Calculated properties

| formula | symmetry | system | method | computed band gap Eg [eV] | measured |
|---|---|---|---|---|---|
| tetragonal Bi2O2Se | I4/mmm, #139 | (001) biaxial strain, ε = +0.75% | r2SCAN meta-GGA | 0.81 | - |
| T2-MgAl2C2 | P-3m1, #164 | -3% [11-20] uniaxial strain | DFT (PBEsol) | 1.60 | - |
| cubic Cs2AgPCl6 | Fm-3m, #225 | - | PBE0@PBE | 2.50 | - |
| anatase HfO2 | I41/amd | - | DFT-LDA | 4.45 | HfO2 (phase not stated): band gap 5.78 eV |
| β-SiC | - | -2.4% [110] uniaxial strain | HSE06@PBE | 2.02 | unstrained SiC (3C, F-43m): band gap 2.39 eV (298 K) |
| zinc-blende ZnS | F-43m, #216 | -2.4% [111] uniaxial strain | GW (G₀W₀@PBEsol) | 3.30 | unstrained ZnS (zincblende, F-43m): band gap 3.7 eV (300 K) |
| zinc-blende CdTe | F-43m, #216 | - | HSE06 hybrid DFT | 1.44 | band gap 1.47 eV (zinc blende, 298 K) |
| B1 BaTe | - | at 2 GPa | HSE06@PBE | 2.02 | - |
| half-Heusler HfPtGe | F-43m, #216 | +2% (110) biaxial strain, out-of-plane dimension fixed | HSE06@PBE | 1.17 | - |
| rock-salt PbSe | Fm-3m | - | HSE06@PBE | 0.62 | band gap 0.27 eV (cubic, 300 K) |
| trigonal K2Sb2Al2O7 | P-3m1, #164 | - | DFT (PBEsol) | 3.38 | - |
| BN | F-43m | +0.5% biaxial strain in the (001) plane | PBE0 | 6.49 | unstrained BN (cubic, F-43m): band gap 6.5 eV |